Simulation summary

the transition state of the gas-phase protolysis RhCp(CO)2 + HCOOH → Rh(HCOO)(CO)2 + CpH (on the singlet surface) was studied in ωB97X-D3(BJ), where its magnitude of the imaginary frequency equals 1511 cm-1 and its total Hirshfeld charge on the first reactant's atoms equals 0.10 e. the first-order saddle point on the gas-phase ligand-exchange pathway from BCl3 + Al(C2H5)3 to BCl2CH2CH3 + Al(C2H5)2Cl (on the singlet surface) was studied in ωB97X-D3(BJ), where its magnitude of the imaginary frequency equals 252 cm-1 and its total Hirshfeld charge on the first reactant's atoms equals 0.14 e. Within ωB97X-D3(BJ), the transition state of the gas-phase reaction HfCp2Cl2 + Si(OH)2(OSiH3)2 → Hf(OSi(OH)(OSiH3)2)CpCl2 + CpH (singlet path; second reactant: a molecular model of a geminal silanol; surface modeled: silica) is found to have a magnitude of the imaginary frequency of 1241 cm-1 and a total Hirshfeld charge on the first reactant's atoms of 0.15 e. Within ωB97X-D3(BJ), the transition state for the insertion reaction HfF4 + SiH2 → Hf(SiH2F)F3 in the gas phase (singlet PES, step 2/2) is found to have a magnitude of the imaginary frequency of 101 cm-1 and a total Hirshfeld charge on the first reactant's atoms of -0.10 e. the transition state of the gas-phase insertion PtCl2(CO)2 + SiF2 → Pt(SiClF2)Cl(CO)2 (singlet path) was studied in ωB97X-D3(BJ), where its magnitude of the imaginary frequency equals 182 cm-1 and its total Hirshfeld charge on the first reactant's atoms equals 0.11 e. Within ωB97X-D3(BJ), the transition state of the gas-phase silylation Si(CH3)3(N(CH3)2) + SiH4 → CH3Si(CH3)2SiH3 + HN(CH3)2 (on the singlet surface) is found to have a magnitude of the imaginary frequency of 158 cm-1 and a total Hirshfeld charge on the first reactant's atoms of 0.33 e. the protolysis transition state (NbCl5 + (CH3)3CNH2 → Nb((CH3)3CNH)Cl4 + HCl, gas phase) (on the singlet surface) was studied in ωB97X-D3(BJ), where its magnitude of the imaginary frequency equals 458 cm-1 and its total Hirshfeld charge on the first reactant's atoms equals -0.03 e. Within ωB97X-D3(BJ), the transition state of the gas-phase ligand exchange Pt(CH3)3Cp + AlH3 → PtH(CH3)2Cp + AlH2(CH3) (singlet path, step 2 of 2) is found to have a magnitude of the imaginary frequency of 129 cm-1, a Pt-Al distance (additional bond between the two reactants) of 2.66 Å, a Pt-Al Mayer bond order (additional bond between the two reactants) of 0.31 and a total Hirshfeld charge on the first reactant's atoms of 0.13 e. Within ωB97X-D3(BJ), the transition state of the gas-phase ligand exchange MoO2Cl2 + SiH2I2 → MoO2ClI + SiH2ClI (singlet path) is found to have a magnitude of the imaginary frequency of 110 cm-1 and a total Hirshfeld charge on the first reactant's atoms of -0.07 e. the first-order saddle point on the gas-phase protolysis pathway from IrF6 + HI to IrF5I + HF (quartet path, step 1 of 2) was studied in ωB97X-D3(BJ), where its magnitude of the imaginary frequency equals 179 cm-1, its F-I distance (additional bond between the two reactants) equals 2.40 Å, its F-I Mayer bond order (additional bond between the two reactants) equals 0.34, its total Hirshfeld charge on the first reactant's atoms equals -0.57 e and its net spin population on the first reactant's atoms equals 2.26. the first-order saddle point on the gas-phase protolysis pathway from MoOF4 + HI to MoOF3I + HF (on the singlet surface) was studied in ωB97X-D3(BJ), where its magnitude of the imaginary frequency equals 725 cm-1 and its total Hirshfeld charge on the first reactant's atoms equals 0.04 e. Within ωB97X-D3(BJ), the transition state of the gas-phase reaction HfCl4 + Si(NH2)(OSiH3)3 → Hf(NH2)Cl3 + SiCl(OSiH3)3 (singlet path; second reactant: a molecular model of an amino group on oxide; surface modeled: silicon oxynitride) (remark: another of the model's groups binds in the highest saddle, which may lie too low) is found to have a magnitude of the imaginary frequency of 38 cm-1, a Hf-O distance (additional bond between the two reactants) of 2.26 Å, a Hf-O Mayer bond order (additional bond between the two reactants) of 0.37 and a total Hirshfeld charge on the first reactant's atoms of -0.07 e.